With TASK, we obtain for amorphous gallium-zinc oxide with a cation ratio of Ga:Zn = 1:1 (remark: a learned potential made the glass; not checked against measurements) a mean electron effective mass, m$_e$* of 0.326 mₑ.
Calculations on W$_\text{i}$ in rhombohedral antimony tritelluride in R-3m with r2SCAN+rVV10 (remark: the spin is unsure; a lower state may be missing) yield an unpaired electron number in the q = +2 state of 2 and a m$_{loc}$(W), q = +2, PAW-sphere projection of 1.33 Bohr magnetons.
Calculations on the gas-phase reaction ZrCp(NH2)3 → ZrCp(NH2)2 + NH2 with a collision-limit estimate on CCSD(T)//PBE0-D3(BJ) (remark: not checked against measurements) yield an upper bound on log10(k∞/s⁻¹) at 200 °C of -24.6, an upper bound on log10(k∞/s⁻¹) at 300 °C of -17.1 and an upper bound on log10(k∞/s⁻¹) at 400 °C of -11.9.
With ωB97X-D3(BJ), we obtain for gaseous Nb(vinyl)Cl4⁻ (doublet, anion of: tetrachloro(vinyl)niobium) a charge on the Nb atom from Hirshfeld population analysis (HPA) of 0.58 e, a Hirshfeld charge of the vinyl ligand of -0.30 e, a least positive chlorine partial atomic charge (Hirshfeld) of -0.36 e, a maximum Cl partial atomic charge (Hirshfeld) of -0.28 e, a Hirshfeld spin population on the Nb atom of 0.80 and a Hirshfeld spin density on the vinyl ligand of 0.05.